Simulation summary

ZrV$_4$B$_2$ (Cmmm) / DFT-r2SCAN / volume 12 Å³ per atom
Nb$_4$C$_2$SbS (P-6m2) / DFT-r2SCAN / volume 15 Å³ per atom